Simulation summary

CrSCl (space group Pmmn, orthorhombic) | r²SCAN+rVV10 (remark: the magnetic order is undecided) | magnetic moment: 1.0 Bohr magnetons per atom
VMn2PdP2 (space group Pmc21) | r²SCAN | formation enthalpy: -0.6 eV per atom
TiNiPt6 (space group P4/mmm), (113) surface | r²SCAN | surface energy σ: 2.1 J m⁻²
Y4Al4O11 (space group P1) | r²SCAN | formation enthalpy: -3.5 eV per atom
Mn2TiO4 (space group P4_322, tetragonal) | r²SCAN+U | ρ_calc: 4.51 g cm⁻³ | formation energy ΔE_cp relative to the most competing phases: 0 meV/atom; vs lab value: density 4.49 g/cm³ (α, slowly cooled)
Sm4HgS2 (space group Cmcm, orthorhombic) | r²SCAN+rVV10 | volume per atom: 26 Å³ per atom
Sr4As2O (space group I4/mmm) | r²SCAN+rVV10 | formation enthalpy: -1.9 eV per atom
Fe5Co4Ge (space group R-3m, rhombohedral), (10-17) surface plane | r²SCAN | surface energy σ: 2.5 J m⁻²
V4Mo3Al (space group R3m, rhombohedral) | r²SCAN | volume per atom: 14 Å³ per atom
Na6Ti2O7 (space group P2/c) | r²SCAN | G: 26 GPa | modulus of elasticity in tension: 67 GPa
BaGe2O5 (space group Cmce, orthorhombic) | r²SCAN | bulk elastic modulus: 113 GPa
Ti6MnRu5 (space group Immm, orthorhombic), (1 2 3) surface plane, no spin | r²SCAN | surface energy σ: 2.9 J m⁻²
L12 Fe3Ga, (2 2 1) surface plane | r²SCAN | surface energy σ: 2.2 J m⁻²
MgHgCd2S4 (space group I-42m), (102) surface | r²SCAN+rVV10 | ionization energy: 6.3 eV
arsenolite (As4O6) (space group Fd-3m, cubic) | HSE06 | calculated direct gap E_g^dir: 5.46 eV; vs lab value: band gap 4.0 eV (senarmontite type)
CaVO2 (space group R-3m, rhombohedral) | r²SCAN+U+rVV10 | ρ_calc: 4.45 g cm⁻³ | formation energy ΔE_cp relative to the most competing phases: 21 meV/atom
BaTaO3 (space group P6_3/mmc, hexagonal) | r²SCAN | ρ_calc: 8.36 g cm⁻³ | formation energy ΔE_cp relative to the most competing phases: 124 meV/atom | E_coh: 6.76 eV per atom | density of states at the Fermi energy: 0.07 per eV per atom
CaLa2Te4 (space group I-42d, tetragonal), (1 0 0) surface plane | r²SCAN | surface energy σ: 0.5 J m⁻²
Mg3Al2Se6 (space group R-3m) | r²SCAN | bulk elastic modulus: 31 GPa
rhombohedral perovskite BiAlO3, gap: HSE06, wavelength: 589, thickness: 500 | r²SCAN with spin-orbit coupling, by independent particles and with the shift to HSE06's gap, at long wavelengths | zero-frequency IPA refractive index n(0) including spin–orbit interaction: 2.37 | zero-frequency IPA birefringence including spin–orbit interaction: 0.064
CCTO (CaCu3Ti4O12), (3 0 1) surface plane | r²SCAN (remark: may be polar) | surface energy σ: 1.4 J m⁻²
half-Heusler ZrPdGe | r²SCAN | G: 59 GPa | modulus of elasticity in tension: 156 GPa
ordered Mg0.5Zn0.5S (space group Pna2_1, orthorhombic) | r²SCAN | G: 26 GPa | modulus of elasticity in tension: 70 GPa
ScGaO3 (space group P6_3cm, hexagonal) | HSE06 | calculated direct gap E_g^dir: 5.11 eV